* Rb2ZrW3O12 (space group C2): r2SCAN m$_{e}$* at 18° from the ab-plane normal 2.2 m_0, electron effective mass along [010] 2.6 m_0, m$_{e}$* at 18° from a 26 m_0
* CoGe$_{2}$F$_{6}$ (space group C2/c, monoclinic): r2SCAN+U m$_{e}$* at 4° from the ab-plane normal 36 m_0
* Al$_{2}$WO$_{6}$ (space group P$\bar{3}$1m, trigonal): r2SCAN conduction-band effective mass parallel to the ab plane 2.0 m_0, electron m* (∥ c) 3.3 m_0
* LiGe2N3 (space group Cmc21): r2SCAN electron m* (∥ c) 0.27 m_0, electron effective mass along [010] 0.34 m_0, electron m* (∥ a) 0.36 m_0